Calculated properties

NaNiUS3 [Cmcm] was studied in DFT (r2SCAN), where its plasma frequency equals 1.49 eV, its RMS Fermi velocity equals 2.52 ×10⁵ m/s, its electrical resistivity times electron MFP equals 56.8 ×10⁻¹⁶ Ω m², its minimum plasma energy ħω_p equals 0.36 eV, its largest principal plasma frequency equals 2.41 eV and its ρλ product along the best axis equals 21.9 ×10⁻¹⁶ Ω m².